Calculated properties

Within PBEsol, a neutral vacant Nb site (site 1 of 2) in TaNb₃O₈ (space group Cmmm) (24-site supercell) is found to have a density of states within about 0.4 eV of the Fermi level of 0.210 states/eV per atom. HgPbS₂ (space group P4/mmm) was studied in PBE, where its density of states within about 0.4 eV of the Fermi level equals 0.213 states/eV per atom. Within vdW-DF-C09, a substitutional C impurity at the N site (site 4 of 5) in Hf₂ZrTi₂N₅ (space group Imm2) (10% C doping) is found to have a density of states within about 0.4 eV of the Fermi level of 0.352 states/eV per atom. Within PBEsol, Re substituting for W (next to 4 V and 4 W) in NbVW2 (space group P2/m) (25% Re) is found to have a density of states within about 0.4 eV of the Fermi level of 0.637 states/eV per atom. Within WC, a substitutional Ga impurity at the Ge site in Ta₂W₃Ge₂Si₈ (space group Fmm2) (16.7% Ga doping) is found to have a density of states within about 0.4 eV of the Fermi level of 0.255 states/eV per atom. Within rSCAN, a neutral vacant Re site (site 2 of 2) in ZrRe₂ (space group P6₃/mmc) (36-site supercell) is found to have a density of states within about 0.4 eV of the Fermi level of 0.859 states/eV per atom. HfZrTi₂Si₄ (space group Pm) was studied in PBEsol, where its density of states within about 0.4 eV of the Fermi level equals 0.374 states/eV per atom. Within PBE, HfZr₂N₃ (space group P-3m1) is found to have a density of states within about 0.4 eV of the Fermi level of 0.316 states/eV per atom, a shear modulus (Hill average) of 155.4 GPa, a Young's modulus (Hill average) of 387.1 GPa, an elastic constant C11 of 451.5 GPa, an elastic constant C12 of 139.4 GPa and an elastic constant C13 of 170.0 GPa. A sheet of TaWTe3S was studied in LDA, where its density of states within about 0.4 eV of the Fermi level equals 0.580 states/eV per atom. Within PBE+D3(BJ), a neutral vacant S site (site 1 of 3) in NbWS₃Se (space group P3m1) (24-site supercell) (remark: doubtful) is found to have a density of states within about 0.4 eV of the Fermi level of 0.428 states/eV per atom. Within RPBE, Cu (space group Fm-3m) is found to have a density of states within about 0.4 eV of the Fermi level of 0.273 states/eV per atom. A substitutional Te impurity at the P site in Na₂Re₂AsP (space group P4mm) ((001)-oriented, in-plane biaxial strain of +3%, 1 of 4 sites doped) was studied in SCAN, where its density of states within about 0.4 eV of the Fermi level equals 0.408 states/eV per atom. A neutral Ni vacancy (14-fold site) in Th2Ni17 (space group P63/mmc) (38-atom cell) was studied in PBEsol, where its density of states within about 0.4 eV of the Fermi level equals 1.360 states/eV per atom, its spin polarisation near the Fermi level equals -32.32 %, its net spin moment of the cell equals 10.03 μB and its largest spin moment on one atom equals 0.454 μB. Within rev-vdW-DF2, N substituting for S (site 4 of 4) in PtSSe (space group P3m1) (25% N) is found to have a density of states within about 0.4 eV of the Fermi level of 0.267 states/eV per atom. Within r2SCAN, a substitutional Te impurity at the Se site in NiAsSe (space group P2₁3) (substituted fraction x = 1/8) is found to have a density of states within about 0.4 eV of the Fermi level of 0.482 states/eV per atom. Within r2SCAN, a substitutional Ti impurity at the Hf site in L12 HfRh₃ (substituted fraction x = 1/8) is found to have a density of states within about 0.4 eV of the Fermi level of 0.845 states/eV per atom.